Compound	Space group	Case	Method	Calculated band gap [eV]
PtB	-	(11-20) film, about 9 Å thick, with Pd for the outermost Pt	vdW-DF2	0.0
monoclinic CsTiO6I	No. 5	-	PBEsol+DMFT	3.3
rhombohedral Mg2NiPdO6	No. 146	-	HSE06	2.8
trigonal LaAu2ZnGa2	No. 164	(11-20) surface, 4.4 Å thick layer	HSEsol	0.0
monoclinic Nb2CrMn3Ru6	No. 12	-	HSE06	0.0
trigonal TaCo2NiSi5	No. 156	(11-20) surface, 5.7 Å thick layer	HSE06	0.0
LaRhNiAl2	P4/nmm	(100) surface, 8.5 Å film	HSE06	0.0
SrCF	C2/m	-	HSEsol	4.9
ZrTiGe	I4/mmm	-	HISS	0.0
tetragonal Ni5PdFe2	No. 139	-	HSE06	0.0
Ti4SnC2Se	P-6m2	-	HSE06	0.0
cubic LiNbIrAl	No. 216	(110) surface, 4.3 Å thick layer	PBEsol+DMFT	0.0
CaZnGa3	-	(100) thin film, approx. thickness 8 Å, Sr instead of the outermost Ca	r2SCAN	0.0
rhombohedral Lu4Zr3TiO14	No. 166	-	r2SCAN	2.9
tetragonal Ga2GeSe	No. 122	-	optB86b-vdW	0.2
trigonal ordered AlP0.25As0.75	No. 156	-	WC	1.6
trigonal Pt3Pd2Zn4	No. 164	(10-11) surface, 10.1 Å thick layer	HISS	0.0
tetragonal Ni4AgAl5	No. 123	-	optB86b-vdW	0.0
tetragonal ordered AlP0.5Sb0.5	No. 122	(110) surface, 4.1 Å thick layer	HSE12	2.7
tetragonal CsIF	No. 139	(101) surface, 8.5 Å thick layer	EV93	2.1
monoclinic Zn2HgIn3P3S3	No. 8	-	WC	0.7
trigonal HgSnSe	No. 156	(11-20) surface, 4.1 Å thick layer	PBEsol	0.8
orthorhombic KInS	No. 63	(001) surface, 9.0 Å thick layer	TM	1.2
ScIrCoSn	F-43m	(110) surface, 8.9 Å film	r2SCAN	0.0
RuSnSe	-	(010) thin film, thickness t ≈ 9 Å (ordered-cell indices), S substitution at the outermost Se sites	LDA	0.0
tetragonal Zr2PdH2	No. 139	(100) surface, 9.5 Å thick layer	HSE06	0.0
Sr4Au2N	I4/mmm	(100) surface, 10.1 Å film	PBEsol	0.0
monoclinic Nb2Pt2Ag5Pd3	No. 8	-	optB88-vdW	0.0
Pb8Se3Te2S3	P2/m	-	HSE12	0.8
monoclinic RbKTeBr4I2	No. 8	-	HSE06	2.5
tetragonal NbNi8	No. 139	(100) surface, 11.2 Å thick layer	r2SCAN	0.0
NbNi2Al3	P4/mmm	-	HSE06	0.0